First-principles data

B on C's site next to interstitial F in 4H-SiC (P63mc) (4H polytype, charge +1, spin 1/2, on the quasi-cubic site of C, about Cs symmetry, nucleus: B with 1 F at 1.43 Å and 3 Si at 1.92 to 2.08 Å, part of the defect and with the most spin) was studied in PBEsol on HSE06 geometries, where its isotropic ¹¹B hyperfine coupling constant equals 13.9 MHz, its A_dip(¹¹B) (A∥ = A_iso + 2A_dip) equals 23.6 MHz, its C_Q(¹¹B) equals -3.20 MHz and its ∫(ρ↑ − ρ↓) dV over the atom's Voronoi cell equals 0.310 electrons.
Within a mean-field microkinetic model on optB88-vdW//rev-vdW-DF2 (worse than guessing on published processes), the Ir(CH2CHCH2)(CO)3/AlH3(N(CH3)3) thermal ALD process for IrAl on Al/Ir-terminated IrAl(110) (doses: 10 Pa for 2 s then 100 Pa for 10 s, with 5 s purges) (remark: this model missed its lab check; growth from the precursor alone may be false; the model has no sink for the precursor's carbon, so any that stays limits growth; the cycles deposit an excess of the co-reactant's metal, with solid AlN favoured; the co-reactant alone keeps depositing its own metal) is found to have a net Al deposition per ALD cycle at 100 °C of 7.2 atoms/nm² and a net Ir deposition per ALD cycle at 100 °C of 0.087 atoms/nm².
Within ωB97M-V//ωB97X-D3(BJ), the gas-phase dissociative ionization e⁻ + TiCpF → TiF⁺ + Cp + 2 e⁻ (remark: not checked against measurements; unsure, as CCSD(T) disagrees) is found to have a thermochemical threshold at 0 K of 11.22 eV.
the gas-phase dissociation AcOtBu⁺ → CH3C(O)OC(CH3)2 + CH3⁺ (parent molecule: tert-butyl acetate) was studied in ωB97M-V//ωB97X-D3(BJ) (remark: not checked against measurements), where its ΔE of dissociation at 0 K equals 3.97 eV.
wz-AlN:Zn,Mo with 6.25% Zn and 2.08% Mo as percentages of all cation sites (fully relaxed, single Al44Zn3MoN48 SQS, single domain) was studied in DFT (PBEsol) (remark: not checked against measurements), where its piezoelectric stress constant e33 equals 1.64 C/m2, its piezoelectric stress constant e31 equals -0.64 C/m2, its piezoelectric stress constant e15 equals -0.32 C/m2 and its effective piezoelectric stress coefficient e31,f of a clamped film equals -1.19 C/m2.
a stack of 5 WSe2 monolayers arranged AbA, BcB, CaC, AbA, BcB from bottom to top (stacking listed bottom to top, anions in uppercase) was studied in DFT (LDA) (remark: not checked against measurements), where its interlayer distance between the facing atomic planes of layers 1 and 2 from the bottom equals 3.079 Å, its interlayer distance between the facing atomic planes of layers 2 and 3 from the bottom equals 3.086 Å, its interlayer distance between the facing atomic planes of layers 3 and 4 from the bottom equals 3.085 Å and its interlayer distance between the facing atomic planes of layers 4 and 5 from the bottom equals 3.079 Å.
NH2 adlayer on the Mo(111) surface (supercell area of 1.2 nm²) was studied in optB88-vdW//rev-vdW-DF2, where its average formation energy per adsorbed species at 13.3 per square nanometre, relative to NH3 and H2 in the gas phase equals -0.74 eV and its average formation energy per adsorbed species at 17.5 per square nanometre, relative to NH3 and H2 in the gas phase equals -0.40 eV.
Within scalar-relativistic CCSD(T), an isolated pair of neutral Mg and Pb atoms (lowest electronic state found, relative to the separate atoms) (remark: not checked against measurements; lacks spin-orbit coupling, which matters here) is found to have an interaction energy at a separation of 1 Å of 130.5 eV, an interaction energy at a separation of 1.1 Å of 84.61 eV, an interaction energy at a separation of 1.2 Å of 56.01 eV, an interaction energy at a separation of 1.3 Å of 37.79 eV, an interaction energy at a separation of 1.4 Å of 25.93 eV and an interaction energy at a separation of 1.5 Å of 17.97 eV.
Within rev-vdW-DF2, Si in place of one Ti atom 4.6 Å below the Si/Ti-terminated C54-TiSi2(131) surface (shortest axis a, longest axis c) (remark: this method missed its lab check on pure metals) is found to have a ΔE_sub (Si from Si(s), Ti to Ti(s)) of 3.81 eV.
Tricarbonyl(trimethylenemethane)ruthenium adsorbed on a full inhibitor layer of acetylacetone (enol) (bound by Hacac → C5H7O2* + ½ H2; 2.7 per nm²) on bare copper(111) (1.48 nm² slab cell, gas phase at 10 Pa) was studied in transition-state theory on r2SCAN+rVV10 (remark: not checked against measurements; it binds more strongly between the inhibitors; rates may be too high at low temperature; with estimated vibrations), where its log10 θ_mol,eq (fractional, non-reactive) at 250 °C equals -10.6.
Within PBE0-D3(BJ)//ωB97X-D3(BJ), gaseous RhCp(NMe3) (name: (cyclopentadienyl)(trimethylamine)rhodium) (remark: not checked against measurements; a ground state's spin is unsure; the ion is at best metastable) is found to have a negative-ion vertical detachment energy of 0.44 eV.
Within r2SCAN+rVV10, an M-phase (P21/c) HfO2 (011) film with 8 layers of metal ions and vacuum on both sides (surface loading of 3 H2O for every 37 Å² of each face) (remark: not checked against measurements) is found to have a deviation of the cation interplanar spacing d_1,2 from its bulk value (planes indexed from the surface, averaged over the two film surfaces) of 4.3 %, a deviation of the cation interplanar spacing d_2,3 from its bulk value (planes indexed from the surface, averaged over the two film surfaces) of -1.5 %, a deviation of the cation interplanar spacing d_3,4 from its bulk value (planes indexed from the surface, averaged over the two film surfaces) of 2.7 % and a deviation of the cation interplanar spacing d_4,5 from its bulk value (planes indexed from the surface, averaged over the two film surfaces) of -0.7 %.